## Ta4Ir5As5 (space group I-4)
GGA-PBEsol results
crystallographic density D$_{x}$: 13.02 g/cm³
decomposition energy (negative if stable): 205 meV atom⁻¹

## SiSb (space group P63/mmc), no spin
r²SCAN results
crystallographic density D$_{x}$: 4.16 g/cm³
cohesion energy: 3.49 eV atom⁻¹

## LiAlCr4O6 (space group C222)
r²SCAN+U results
maximum on-site magnetic moment: 2.88 Bohr magnetons
magnetization: 0.00 T
ferromagnetic stabilization energy relative to the lowest competing magnetic order: -268 meV per magnetic atom

## Ba$_{2}$TiVO$_{6}$ (space group #141)
r²SCAN results
maximum on-site magnetic moment: 0.81 Bohr magnetons
magnetization: 0.09 T
ferromagnetic stabilization energy relative to the lowest competing magnetic order: 2 meV per magnetic atom

## LaSn$_{3}$Si$_{3}$ (space group #51)
r²SCAN results
crystallographic density D$_{x}$: 5.45 g/cm³
decomposition energy (negative if stable): 294 meV atom⁻¹
cohesion energy: 3.99 eV atom⁻¹
D(E$_{F}$): 0.44 per eV per atom

## SiSe2 (space group P42/nmc), no spin
r²SCAN+rVV10 results
calculated E$_{g}$: 1.32 eV
measured: SiSe2 (phase not stated): band gap = 2.4 eV

## (001)-oriented CsTl$_{3}$In$_{4}$Se$_{6}$ surface (space group #12)
r²SCAN+rVV10 results
remark: may be polar
surface energy γ: 0.74 J/m^2

## ditungsten boride (space group #140)
GGA-PBEsol results
magnetic moment per atom: 0.00 μB per atom

## CuZnGaSe$_{2}$S (space group #21), light: 638, lifetime: 1, gap: HSE06, bands: semilocal
a photovoltaic cell's simulation (drift-diffusion, with HSE06's gap and AMSET on r²SCAN's bands) results
PCE under a 638 nm laser: 47.7 %
open-circuit photovoltage under laser excitation at 638 nm: 1.19 V
J$_{sc}$/P$_{in}$ (638 nm laser): 501 mA/W
PV cell fill factor under monochromatic laser light at 638 nm: 80 %

## Cr$_{3}$SnS$_{8}$ (space group #166)
r²SCAN results
remark: the magnetic order is undecided
magnetic moment per atom: 0.52 μB per atom

## TiCu$_{3}$P$_{2}$ (space group #12)
r²SCAN+rVV10 results
enthalpy of formation: -0.48 eV atom⁻¹

## NiZn3 (space group Pm-3m)
r²SCAN results
shear modulus of elasticity: 44 GPa
tensile modulus: 120 GPa